O₂ on a single rhodium adlayer on the (0001) face of ruthenium with 1/4 of a monolayer of chemisorbed oxygen | r2SCAN (our DFT code, free layers: 2, layers: 4) | O₂ dissociation barrier 0.00 eV | energy change on dissociative chemisorption of O₂ -2.45 eV | initial work function before O₂ adsorbs 5.57 eV
Σ5(310) GB in Cu with C substituted at the compressed site | DFT (r2SCAN) | excess volume V_ex 0.454 Å | specific resistance 0.705 fΩ m²
O-covered Zr(0001) prepared by dosing 100 L of O₂ at 250 K | the mean of r2SCAN and BEEF-vdW (remark: a bulk oxide is more stable) | incremental adsorption energy per atom for the last O atoms -4.82 eV | average E_ads of O -5.61 eV
wide sample 6 of the contact of amorphous Ti₀.₅₀Si₀.₅₀ on silicon with Si replaced by B at plane 2, site 5 (4 Si neighbours) | HSE06 (our DFT code, unrelaxed) | energy change on segregation from the bulk -0.84 eV | shift in the Schottky barrier for electrons 0.196 eV
a (21-30) grain boundary in Ru | DFT (r2SCAN) | interfacial energy of the grain boundary 1.869 J/m2 | excess volume V_ex 0.314 Å | specific resistance 0.612 fΩ m²
Σ9(221) Cu with O_i at GB site 1 | LDA (SIESTA, on a learned potential's structure, single-ζ) | specific resistance 0.83 fΩ m²
Ir Σ13(134) GB with interstitial C (site 3), substitutional F (expanded site) and substitutional N (compressed site) | r2SCAN+rVV10 (our DFT code, on a learned potential's structure, grain ang: 10, mesh ang: 24) | energy of segregation per defect -1.37 eV | interfacial energy of the grain boundary 0.28 J/m2
oxygen on a monolayer of Al on Ir(111) | the mean of r2SCAN and BEEF-vdW | ΔE_ads(O, θ = 1/4 ML) -4.90 eV | ΔΦ at 1/4 ML 0.23 eV | energy of surface–subsurface layer interchange in the presence of chemisorbed O 1.3 eV per atom
O/Pt(111) | the mean of r2SCAN and BEEF-vdW | ΔE_ads(O, θ = 1/4 ML) -1.06 eV | energy of adsorption of additional oxygen from 1/4 up to 1/2 monolayer coverage -0.53 eV | differential E_ad of O (θ from 1/2 to 1 ML) 0.6 eV | ΔΦ at 1/4 ML 0.12 eV | perpendicular O–substrate stretch at θ = 1/4 ML 461 cm-1 | energy of surface–subsurface layer interchange in the presence of chemisorbed O 0.00 eV per atom
S hopping along Si²⁺-O-Si³⁺ at a Si(110)/SiO2 interface, model C (across 28: Si-O-Si 144°) | hybrid DFT (HSE06) | form. energy w.r.t. the atom in c-Si 0.32 eV | E_final − E_initial for the jump 0.470 eV | diffusion barrier 1.17 eV
oxygen on Co(0001) at -4.5% strain | the mean of r2SCAN and BEEF-vdW | ΔE_ads(O, θ = 1/4 ML) -2.33 eV | energy of adsorption of additional oxygen from 1/4 up to 1/2 monolayer coverage -1.28 eV | differential E_ad of O (θ from 1/2 to 1 ML) -0.17 eV | ΔΦ at 1/4 ML 0.90 eV | perpendicular O–substrate stretch at θ = 1/4 ML 537 cm-1 | energy of surface–subsurface layer interchange in the presence of chemisorbed O 0.00 eV per atom
As-on-Si substitution with 4 Ti and 4 Si neighbours in the film of the a-Ti₀.₅₀Si₀.₅₀-on-Si contact (site 10, sample 6) | HSE06 with spin–orbit coupling | energy change on segregation from the bulk -0.57 eV | shift in the Schottky barrier for electrons -0.03 eV